DFT results

| Compound | Space group | Case | Theory | Remark | Result | observed |
|---|---|---|---|---|---|---|
| W2GaC | P63/mmc | at 1.5 GPa | r²SCAN | - | a 3.051 Å; cell length c 13.06 Å; density 14.18 g cm⁻³; average nearest-neighbor distance 2.271 Å; shortest C–neighbor distance in the first coordination shell 2.116 Å; maximum first-shell bond length around carbon 2.116 Å | - |
| Ba2TlSbO6 | I4/m | at 4 GPa | HSE | - | a 5.847 Å; cell length c 8.409 Å; density 8.051 g cm⁻³; average nearest-neighbor distance 2.153 Å; shortest O–neighbor distance in the first coordination shell 1.974 Å; maximum first-shell bond length around oxygen 2.200 Å | - |
| HfSn3SSe7 | P3m1 | - | r²SCAN+D3(BJ) | - | a 3.785 Å; cell length c 24.77 Å; density 6.047 g cm⁻³; average nearest-neighbor distance 2.678 Å | - |
| ZrCoZnIn | F-43m | - | r²SCAN | - | a 6.367 Å; density 8.501 g cm⁻³; average nearest-neighbor distance 2.757 Å | - |
| TeO2 | Fdd2 | - | HSE | - | a 8.258 Å; lattice constant b 10.34 Å; density 5.453 g cm⁻³; average nearest-neighbor distance 1.871 Å; shortest O–neighbor distance in the first coordination shell 1.871 Å; maximum first-shell bond length around oxygen 2.113 Å | TeO2 (tetragonal 422, P41212): density = 5990 kg/m³ |
| Al6GaP3As4 | R3m | - | r²SCAN | - | a 3.952 Å; cell length c 67.78 Å; density 3.392 g cm⁻³; average nearest-neighbor distance 2.403 Å | - |
| ordered Rb0.5K1.5NaAs | P3m1 | -2% uniaxial strain along [11-20] | HSE | - | a 5.359 Å; cell length c 10.86 Å; density 2.482 g cm⁻³; average nearest-neighbor distance 3.279 Å; shortest As–neighbor distance in the first coordination shell 3.045 Å; maximum first-shell bond length around arsenic 3.131 Å | - |
| BaCuSi2P3 | P21/m | - | r²SCAN | - | a 4.558 Å; lattice constant b 10.20 Å; cell length c 6.960 Å; density 3.800 g cm⁻³; average nearest-neighbor distance 2.406 Å; conventional unit-cell parameter β 109.0 degrees | - |
| Sc2MnAgC | P4/mmm | +0.5% uniaxial strain along [001] | r²SCAN | - | a 4.566 Å; cell length c 3.915 Å; density 5.385 g cm⁻³; average nearest-neighbor distance 2.298 Å; shortest Mn–neighbor distance in the first coordination shell 1.958 Å; maximum first-shell bond length around manganese 1.958 Å | - |
| InSbSe3 | Cmc21 | +1.5% uniaxial strain along [100] | r²SCAN+D3(BJ) | - | a 4.011 Å; lattice constant b 19.67 Å; cell length c 6.778 Å; density 5.881 g cm⁻³; average nearest-neighbor distance 2.724 Å; shortest Se–neighbor distance in the first coordination shell 2.673 Å | unstrained InSbSe3 (α, orthorhombic): density = 6.16 g/cm³ |
| face-centered cubic Pb | - | - | GGA-PBEsol | - | a 4.938 Å; density 11.43 g cm⁻³; average nearest-neighbor distance 3.491 Å; average distance from Pb to its 12 nearest neighbors 3.491 Å | a = 4.95 Å (polycrystal, 298 K, X-ray powder diffraction), density = 11.3 g/cm³ (300 K) |
| Ga4NP2Bi | Pmm2 | - | r²SCAN | doubtful: the k-mesh, or the interpolation on it, may be too coarse | a 3.634 Å; lattice constant b 3.912 Å; cell length c 11.36 Å; mean Bi-site bond distance (CN = 4) 2.775 Å | - |
| AlB3P2As2 | P3m1 | -1% biaxial strain in the (0001) plane | r²SCAN | - | a 3.371 Å; cell length c 11.69 Å; density 3.913 g cm⁻³; average nearest-neighbor distance 2.054 Å; shortest B–neighbor distance in the first coordination shell 1.978 Å; maximum first-shell bond length around boron 2.079 Å | - |
| ordered SnS0.25Se0.25Te0.5 | R-3m | at 6 GPa | r²SCAN | - | a 4.219 Å; cell length c 40.74 Å; density 6.672 g cm⁻³; average nearest-neighbor distance 2.927 Å; shortest S–neighbor distance in the first coordination shell 2.843 Å; maximum first-shell bond length around sulfur 2.843 Å | - |
| ordered Sc0.2In0.6Ga0.2N | R3m | -1.5% biaxial strain in the (0001) plane | HSE | - | a 3.391 Å; cell length c 42.54 Å; density 6.222 g cm⁻³; average nearest-neighbor distance 2.060 Å; shortest In–neighbor distance in the first coordination shell 2.115 Å; maximum first-shell bond length around indium 2.168 Å | - |
| InVO4 | I41/a | - | GGA-PBEsol | - | a 4.896 Å; cell length c 10.91 Å; density 5.833 g cm⁻³; average nearest-neighbor distance 1.812 Å | InVO4 (phase not stated): density = 4.61 g/cm³ (crystalline phase) |